DFT results

| formula | symmetry | case | functional | result |
|---|---|---|---|---|
| trigonal Mo2Se2Te4V | P3m1 | - | vdW-DF2 | largest spin moment on one atom 1.168 μB |
| HgB2GeO6 | R-3 | -0.75% biaxial strain in the (11-20) plane | PBEsol | mean electron mass 0.47 m_e |